Simulation summary

| Crystal | Symmetry | Functional | ΔE$_f$ [eV per atom] |
|---|---|---|---|
| Mg$_3$N$_5$PSi | P2$_1$, monoclinic | r2SCAN+rVV10 | -1.24 |
| tungsten copper silicide WCuSi | P-3m1, trigonal | r²SCAN | 0.18 |
| beryllium aluminum tin nitride BeAl$_2$Sn$_2$N$_4$ | P2$_1$, monoclinic | r2SCAN+rVV10 | -0.79 |
| palladium gallium arsenide Pd$_2$GaAs | Pmn2$_1$, orthorhombic | r²SCAN | -0.49 |
| Ge$_3$N$_5$Y | P2$_1$2$_1$2$_1$, orthorhombic | r²SCAN | -0.53 |
| CrGeHO$_4$ | Cc, monoclinic | r²SCAN | -1.85 |
| BaNa$_2$O$_4$Si | Pnma, orthorhombic | r²SCAN | -2.67 |
| Zr3Ti2Mn3 | R-3m | r²SCAN | -0.07 |
| intermetallic NbMoSn$_2$ | I4/mmm, tetragonal | r²SCAN | 0.03 |
| zinc cobalt hafnium oxide ZnCo$_2$HfO$_6$ | C2/m, monoclinic | r2SCAN+U | -1.88 |
| zinc gallium oxide ZnGa$_2$O$_2$ | P-1, triclinic | r²SCAN | -1.38 |
| Gd2CuO4 | I4/mmm | r2SCAN+U | -2.95 |
| MnSb$_2$Se$_5$ | R-3m, rhombohedral | r2SCAN+rVV10 | -0.37 |
| vanadium(III) oxyfluoride | P4$_1$2$_1$2, tetragonal | r2SCAN+U | -2.84 |
| aluminum titanium tantalum oxide AlTiTaO$_6$ | P321, trigonal | r²SCAN | -3.26 |
| intermetallic TiMo$_6$Co | R-3m, rhombohedral | r²SCAN | -0.03 |